DFT results

Calculations on CuPt-ordered InGaP$_{2}$ with DFT (LDA) yield a formation energy from the elements of -0.28 eV atom⁻¹. With DFT (LDA), we obtain for orthorhombic TaWMoSi$_{6}$ (space group #42) a formation energy from the elements of -0.49 eV atom⁻¹. With DFT (LDA), we obtain for BAl3P2Sb2 (space group Cm) (remark: doubtful: it includes the strain energy of another functional's geometry) a formation energy from the elements of -0.08 eV atom⁻¹. Calculations on tetragonal MgAg$_{2}$ZrSe$_{4}$ (space group #121) with LAK (remark: doubtful: it includes the strain energy of another functional's geometry) yield a formation energy from the elements of -0.93 eV atom⁻¹. With PET-OMat-S (machine-learned potential), we obtain for orthorhombic Mg$_{2}$HgZnTe$_{4}$ (space group #25) a formation energy from the elements of -0.59 eV atom⁻¹. Calculations on cubic CuAgZnIn (space group #216) with PET-OMAD-S (machine-learned potential) yield a formation energy from the elements of 0.04 eV atom⁻¹. Calculations on monoclinic Hf$_{2}$SnSe$_{5}$Te (space group #8) with DFT-PBEsol (remark: doubtful: it includes the strain energy of another functional's geometry) yield a formation energy from the elements of -0.90 eV atom⁻¹. Calculations on triclinic BaCuAgSnS$_{3}$Se (space group #1) with DFT-r2SCAN yield a formation energy from the elements of -0.93 eV atom⁻¹. Calculations on monoclinic Zn$_{6}$S$_{5}$Se (space group #12) with DFT-PBEsol yield a formation energy from the elements of -0.53 eV atom⁻¹. Calculations on InGa7P8 (space group R3m) with PET-OMat-S+D3(BJ) (machine-learned potential) yield a formation energy from the elements of -0.36 eV atom⁻¹. With revTPSS, we obtain for cubic Sn$_{7}$Pb (space group #215) a formation energy from the elements of 0.06 eV atom⁻¹. With DFT (LDA), we obtain for tetragonal LaIrGeN (space group #129) a formation energy from the elements of -1.04 eV atom⁻¹. With DFT-r2SCAN, we obtain for Pt3IrSi2 (space group P-4m2) a formation energy from the elements of -0.79 eV atom⁻¹. With DFT-PBEsol, we obtain for TiCo2Al3 (space group P4/mmm) a formation energy from the elements of -0.54 eV atom⁻¹. Calculations on tetragonal TaIrCoAl (space group #99) with RPA@r2SCAN (remark: doubtful: it includes the strain energy of another functional's geometry) yield a formation energy from the elements of -0.57 eV atom⁻¹. Calculations on Cs2ThCl4IBr (space group Cm) with DFT-HSE06 yield a formation energy from the elements of -2.18 eV atom⁻¹. With MACE-MPA-0+D3(BJ) (machine-learned potential), we obtain for rhombohedral Sc$_{2}$SiGeS$_{6}$ (space group #146) a formation energy from the elements of -1.26 eV atom⁻¹. Calculations on CdCoS2 (space group P-4m2, No. 115) with rev-vdW-DF2 (remark: not the ground state; doubtful: it relaxed to a cell whose proportions differ from the given one's by over 8%) yield a formation energy from the elements of -0.09 eV atom⁻¹. Calculations on trigonal Cu$_{2}$Ga (space group #164) with DFT-HSE06 yield a formation energy from the elements of -0.12 eV atom⁻¹. Calculations on kesterite BeCu$_{2}$SnSe$_{4}$ with DFT-HSE06 yield a formation energy from the elements of -0.54 eV atom⁻¹. With DFT (LDA), we obtain for BaPdInGa (space group R3m) (remark: doubtful: it includes the strain energy of another functional's geometry) a formation energy from the elements of -0.54 eV atom⁻¹. With rev-vdW-DF2, we obtain for tetragonal Ca$_{2}$AgIn (space group #123) (remark: doubtful: it includes the strain energy of another functional's geometry) a formation energy from the elements of -0.41 eV atom⁻¹. With DFT-HSE06, we obtain for rhombohedral Hf$_{2}$V$_{3}$Co (space group #166) (remark: doubtful: it includes the strain energy of another functional's geometry) a formation energy from the elements of -0.06 eV atom⁻¹. With BLYP, we obtain for orthorhombic La$_{2}$NiZnSi$_{2}$ (space group #25) (remark: doubtful: it includes the strain energy of another functional's geometry) a formation energy from the elements of -0.63 eV atom⁻¹. With AM05, we obtain for Y3CuZn2 (space group P4/mmm) a formation energy from the elements of -0.29 eV atom⁻¹. Calculations on monoclinic In$_{2}$SSe$_{2}$ (space group #8) with DFT (LDA) (remark: doubtful: it includes the strain energy of another functional's geometry) yield a formation energy from the elements of -0.50 eV atom⁻¹. With SevenNet-l3i5 (machine-learned potential), we obtain for tetragonal AgAlSnS$_{4}$ (space group #82) a formation energy from the elements of -0.59 eV atom⁻¹. With DFT-r2SCAN, we obtain for tetragonal Cs$_{4}$SSe (space group #123) a formation energy from the elements of -1.26 eV atom⁻¹. Calculations on FrCs3Br4 (space group Cmmm) with TM (remark: doubtful: it includes the strain energy of another functional's geometry) yield a formation energy from the elements of -1.94 eV atom⁻¹. With mBEEF, we obtain for orthorhombic Pb$_{2}$ZnS$_{3}$ (space group #71) (remark: doubtful: it includes the strain energy of another functional's geometry) a formation energy from the elements of -0.47 eV atom⁻¹. Calculations on cubic Mg$_{2}$NiIr (space group #225) with RPA@r2SCAN yield a formation energy from the elements of -0.25 eV atom⁻¹. Calculations on HgB2Si8N8 (space group P-3m1) with r2SCAN+D3(BJ)-ATM yield a formation energy from the elements of 1.17 eV atom⁻¹.